Simulation summary

| Formula | Space group | System | Functional | Real part of the complex refractive index at 193 nm from HSE06 bands | Double refraction at 193 nm calculated from HSE06 hybrid-functional bands |
|---|---|---|---|---|---|
| CsFeF6 | R-3 | wavelength: 193 | HSE06 | 1.89 | 0.211 |
| La₂Pt₂O₇ | Fd3̄m | wavelength: 193 | HSE06 | 1.94 | 0.000 |
| Tl₃BiF₆ | P2₁/c | wavelength: 193 | HSE06 | 1.86 | 0.218 |
| NiAs-type MgS | - | wavelength: 193 | HSE06 | 3.82 | 0.106 |
| MgPd₃O₆ | Cmmm | wavelength: 193 | HSE06 | 1.85 | 0.811 |
| Mn3NbO8 | P1 | wavelength: 193 | HSE06 | 2.13 | 0.285 |
| Cs₆Si₄₃H₆ | R32 | wavelength: 193 | HSE06 | 1.30 | 0.011 |
| PbTi3O7 | P21/m | wavelength: 193 | HSE06 | 2.50 | 0.098 |
| TlPdF₅ | P2₁2₁2₁ | wavelength: 193 | HSE06 | 2.48 | 0.151 |
| Cu₂AlGe₂Si₂BAs₈ | P4̄ | wavelength: 193 | HSE06 | 1.88 | 0.105 |
| AgMgF₅ | C2/c | wavelength: 193 | HSE06 | 1.77 | 0.608 |
| Mg2CrH6 | C2/c | wavelength: 193 | HSE06 | 2.43 | 0.324 |
| Cr₂O₃ | R3̄c | wavelength: 193 | HSE06 | 2.72 | 0.042 |
| Tl₃MoF₆ | I4/m | wavelength: 193 | HSE06 | 2.09 | 0.061 |
| ScNbO₄ | I4₁md | wavelength: 193 | HSE06 | 2.39 | 0.447 |
| FeF4 | I41md | wavelength: 193 | HSE06 | 1.71 | 0.524 |